Calculated properties

Within DLPNO-CCSD(T)/CBS//B3LYP-D4 plus ωB97M-V/SMD solvation, neutral hydrolysis of the Ge–N bond of GeF3-NH2 (a model cluster for the oxidized germanium nitride surface) in water (microsolvated by 3 additional waters, in pure water, associative channel) (remark: this method missed its lab check) is found to have a largest free energy barrier at 25 °C measured from the reactants or any preceding minimum of 79.2 kJ/mol and a log10(k_Eyring/s⁻¹) per bond at 25 °C in pure water of -1.1. Li migration by the interstitial mechanism in W (space group Pm-3n) was studied in r2SCAN, where its Q_B(Li, TS) from Bader charge analysis equals 0.74 e, its Li magnetic moment at the saddle point equals 0 Bohr magnetons, its V_rel (saddle point) equals 10.3 Å³ and its shortest Li-W interatomic distance at the saddle point equals 2.01 Å. Within r2SCAN+rVV10//rev-vdW-DF2, cyclic CH(SiCl2)CHCHCHCH adsorbed on Si-terminated Mo5Si3(110) (remark: the same calculation in rev-vdW-DF2 missed its lab check) is found to have a formation energy (gas-phase reference states: HCl, SiH4, CH4, H2) of 2.73 eV. the gas-phase dissociation LaCl2(NEt2) → LaCl2 + NEt2 was studied in r2SCAN-D4//ωB97X-D3(BJ) (remark: not checked against measurements), where its bond strength (BDE, 0 K) equals 3.48 eV. Li on Zn's site next to W on In's site in InGaZnO4 (space group P2/m) (Ga and Zn ordered in rows, charge 0, spin 1, on the In site with 6 O at a mean 2.19 Å, about C1 symmetry) was studied in DD-PBE0 on HSE06 geometries (remark: sensitive to the k-mesh), where its net unpaired spin on all gallium atoms combined equals 0.01 electrons, its net unpaired spin on all indium atoms combined equals 0.07 electrons, its net unpaired spin on all lithium atoms combined equals 0.00 electrons, its net unpaired spin on all oxygen atoms combined equals 0.38 electrons, its net unpaired spin on all tungsten atoms combined equals 1.53 electrons and its net unpaired spin on all zinc atoms combined equals 0.01 electrons. A Si atom (bonded to 3 H and N; one of 3 alike) of intact adsorbed trisilylamine on non-crystalline HfO2 carrying 6.7 fluorine atoms per nm² of surface (areal coverage of 0.84 per square nanometer) was studied in r2SCAN+rVV10 (remark: one small patch, and a learned potential made the glass; the surface is metastable, as it has a lower form), where its shortest Si–H bond length equals 1.48 Å, its maximum Si–H bond length equals 1.49 Å, its silicon–nitrogen bond length equals 1.79 Å and its Δz above the uppermost heavy atom of the adsorbate-free surface equals -0.4 Å. Br at the coincidence interface of Cu(111) with β-Si3N4(0001) (substituting for Cu 0.8 Å from the interface plane, one solute atom per 0.50 nm², matched at 9:1 surface cells, rotated by 0°, Si3N4 strained by -0.3% and -0.3%) was studied in r2SCAN (remark: not checked against measurements; an idealized interface, with no sites tried inside the Si3N4), where its E_seg relative to a substitutional site in bulk Cu (negative if bound) equals -1.25 eV. Within r2SCAN with HSE06 band edges, Au(Sc) in ScAl7N8 (space group Cm, #8) (ordered alloy) is found to have an E_ZPL (electron capture, initial charge 0) of 2.89 eV, a reorganization energy for electron capture by the q = 0 defect of 0.49 eV, an avg. phonon energy (e⁻ capture at q = 0) of 81 meV, a classical ΔE_b for nonradiative electron capture at charge 0 of 2.96 eV and a full width at half maximum of the emission band at 300 K for electron capture at charge 0 of 0.49 eV. Within CCSD(T)//ωB97X-D3(BJ), the gas-phase ion-pair formation e⁻ + CoCp(OH2) → CoCp⁻ + H2O⁺ + e⁻ (remark: not checked against measurements; some of this molecule's thresholds have a large triples correction; a structure keeps a stray imaginary mode) is found to have a 0 K thermochemical threshold energy of 12.66 eV. the gas-phase dissociative ionization e⁻ + Si(NMe2)(OMe) → Si(OMe) + NMe2⁺ (rearranged) + 2 e⁻ was studied in PBE0-D3(BJ)//ωB97X-D3(BJ) (remark: not checked against measurements), where its 0 K thermochemical threshold energy equals 9.70 eV. Ge-doped AlP (F-43m, 7.6×10²⁰ cm⁻³, 3.12% of Al sites substituted) (periodic dopant array, charge state q = 0, cell fixed to the undoped r2SCAN lattice, local symmetry -43m) was studied in r2SCAN (remark: not checked against measurements), where its mean radius R_1 of the first coordination shell of Ge equals 2.388 Å, its off-site displacement of the germanium atom equals 0.00 Å and its mean bond distance between the atom to be replaced and its first neighbours in the perfect host crystal equals 2.372 Å. The band of the skeletal bend at C bonded to three C, Pt and Ru (mixed with the skeletal bend at CH bonded to two C and Pt; Ru-C stretch of CH2 bonded to C and Ru; the 3rd highest in wavenumber of 4 such; one mode per cell) at the reacting site after the step Pt(MeCp)Me3 → C9H15Pt* + H* (Pt(MeCp)Me3 dissociates at a C-H bond of the ring's methyl) on ruthenium(0001) carrying a quarter monolayer of oxygen in hcp hollows, (2×2) (simulation cell of 1.0 nm²) was studied in rev-vdW-DF2 (remark: not checked against measurements; the product may have lower forms), where its infrared intensity per cell for polarization perpendicular to the surface equals 3.8 km/mol. Within r2SCAN, an O vacancy holding one H (charge 0; as H on metal; the missing O was bonded to 2 Ga and 1 Zn; nearest metals Ga at 1.7 Å, Zn at 2.0 Å, Ga at 2.9 Å, Zn at 3.0 Å and Zn at 3.3 Å) in amorphous Ga-Zn oxide (Ga:Zn = 1:5) (remark: not checked against measurements; a learned potential made the glass; it may ionize in a larger cell; this form is never the stable one in HSE06) is found to have an rms width of the whole ESR spectrum from In, Ga and H hyperfine coupling of 1.9 mT, an rms width of the whole ESR spectrum from In, Ga and H hyperfine coupling with the dominant nucleus omitted of 1.5 mT and a fractional spin participation ratio in a supercell of approximately 150 atoms of 0.042. Within rev-vdW-DF2, subsurface H_i beneath Si/Ti-terminated TiSi(210) (axes b < c < a, 1.0 H atoms/nm², most stable site 2.15 to 4.3 Å deep) (remark: this method missed its lab check on pure metals) is found to have an energy change per hydrogen atom absorbed from H2 gas (negative if energy is released) of 0.08 eV and a ΔE vs. H(ads) of 0.33 eV. Within HSE06, Ga(Sb) in GaSb (spin magnetic moments of 1 and 0 μB in charge states -1 and -2, respectively) (remark: depends on the cell's size; from an extrapolated curve; such values missed their lab check) is found to have a reorganisation energy λ for q = -1, starting at the q = -2 equilibrium geometry of 0.05 eV and a HR factor, q = -1, starting at the q = -2 geometry of 4.2. Within r2SCAN+rVV10, EtOH adsorbed on diamond(111), with one H on each top C atom (coverage 1.14 per nm², intact) is found to have a surface preparation energy (distortion to the adsorption geometry) of 0.00 eV, a ΔE_def of the adsorbate of 0.00 eV, an interaction energy between the deformed adsorbate and the deformed surface of -0.25 eV and a nonlocal correlation contribution to the adsorption energy (dispersion) of -0.19 eV.